Task: estimate the rev-vdW-DF2 result for the band of the in-plane vibration of H bonded to three Rh (the lower in wavenumber of 2 such; one mode per cell) at the reacting site before the step Cl* + H* → HCl (earlier: HCl dissociates at a bond to H) on clean (111) surface of rhodium (supercell cross-section 1.0 nm²) (remark: such values missed their lab check in r2SCAN+rVV10).
Answer: harmonic wavenumber 717 cm-1

Q: What does r2SCAN+rVV10 give for the band of the Si-H stretch of SiH bonded to two N and O (one mode per cell) at the reacting site after the step O-SiMe3* + SiH(NMe2)3 → O-SiH(NMe2)2* + SiMe3(NMe2) (earlier: SiMe3(NMe2) binds at O-H and loses NMe2 as HNMe2) on alpha-cristobalite SiO₂ (101) surface carrying 4.9 × 10¹⁴ single silanols/cm² (supercell cross-section 1.6 nm²) (remark: such values missed their lab check in r2SCAN+rVV10; the product may have lower forms)?
A: The harmonic wavenumber is 2256 cm-1, the anharmonic wavenumber (Morse estimate) is 2180 cm-1 and the harmonic wavenumber with D in place of H is 1622 cm-1.

Task: estimate the r2SCAN+rVV10 result for the band of the rock of CH3 bonded to Si (mixed with the antisymmetric Si-N stretch of N bonded to three Si; skeletal bend at Si bonded to three C and N; the 2nd highest in wavenumber of 4 such; one mode per cell) at the reacting site after the step N-H* + SiMe3(NMe2) → N-SiMe3* + HNMe2 on amorphous Si₃N₄ surface terminated with 4.3 NH₂ and 4.3 NH groups per nm² (supercell cross-section 1.2 nm²) (remark: such values missed their lab check in r2SCAN+rVV10; one small patch, and a learned potential made the glass; the product may have lower forms).
Answer: harmonic wavenumber 792 cm-1

Task: estimate the r2SCAN result for an O–O defect pair (Oᵢ–Oᵢ) in m-zirconium dioxide (charge +1, at a 3-fold site of O, C1 symmetry, local vibrational mode: the 2nd highest of 2, mainly a stretch of O-O) (remark: its lab check passed, but had no case like this).
Answer: harmonic wavenumber 927 cm-1, harmonic wavenumber (¹⁸O in place of ¹⁶O at both of the defect's O) 901 cm-1 and harmonic wavenumber (¹⁸O in place of ¹⁶O at an O 1.47 Å from the defect's O) 902 cm-1

Task: estimate the r2SCAN+rVV10 result for the band of the bend of CH bonded to two C and Ru (the 2nd highest in wavenumber of 6 such; one mode per cell) at the reacting site after the step O-H* + RuCp2 → O-Ru(C5H5)* + CpH on hydroxylated monoclinic HfO2(-111), with 2.3 terminal OH and 2.3 bridging OH per nm² (1.3 nm² cell) (remark: such values missed their lab check in r2SCAN+rVV10; the product may have lower forms).
Answer: harmonic wavenumber 1263 cm-1 and harmonic wavenumber with D in place of H 990 cm-1

Task: estimate the RPBE at r2SCAN's lattice result for a B–As defect pair (BGa–AsGa) in zincblende gallium arsenide (charge 0, Cs symmetry, local vibrational mode: the highest of 3).
Answer: harmonic wavenumber (64-site cell, one k-point) 549 cm-1

Q: What does r2SCAN give for a vacancy–Al defect pair (VGa–AlGa) in wurtzite gallium nitride (charge -3, C1 symmetry, local vibrational mode: the 4th highest of 5 found about its light atoms, in a phonon gap) (remark: its lab check passed, but had no case like this)?
A: The harmonic wavenumber is 393 cm-1.

Task: estimate the r2SCAN+rVV10 result for the band of the As-H stretch of AsH2 bonded to Ge (one mode per cell) at the reacting site after the step AsH3(g) → AsH2* + H* (at two bonded surface atoms (bare Ge and bare Ge)) on Si(110) surface with all other sites capped by H (supercell cross-section 1.3 nm²) (remark: the product may have lower forms).
Answer: harmonic wavenumber 2210 cm-1, anharmonic wavenumber (Morse estimate) 2134 cm-1 and harmonic wavenumber with D in place of H 1574 cm-1